Calculated properties

With DFT-PBEsol, we obtain for CdBe3Te4 (space group R3m) an ε_s of 9.7. Calculations on GaAuTi (space group F-43m, No. 216) with DFT-PBEsol (remark: doubtful) yield an ε_s of 27.9. With DFT-PBEsol, we obtain for β-cadmium diphosphide (space group P43212, No. 96) an ε_s of 11.7. With DFT-r2SCAN, we obtain for MgRbSb (space group P4/nmm, No. 129) (under an applied pressure of 1 GPa) an ε_s of 10.3. With r²SCAN+D3(BJ), we obtain for YSbO4 (space group I41/a, No. 88) an ε_s of 25.4. With DFT-PBEsol, we obtain for lead metasilicate (space group Pm-3m, No. 221) (remark: doubtful: two programs disagree under PBEsol) an ε_s of 72.7. With DFT-r2SCAN, we obtain for Li3TeH (space group Pm-3m) an ε_s of 18.1. Calculations on HfSn3O8 (space group P-4m2) (-0.5% uniaxial strain along [001]) with DFT-PBEsol yield an ε_s of 10.3.